DFT results

Task: estimate the r²SCAN+rVV10 result for copper (110) surface, bare before adsorption, with 5.6 × 10¹⁴ S atoms/cm² adsorbed (0.72 nm² cell) (remark: from a provisional projection).
Answer: ⟨ICOHP⟩ of S–Cu bonds, added S bound to 5 Cu -1.57 eV and mean ICOBI per S–Cu bond, added S with 5 Cu neighbours 0.24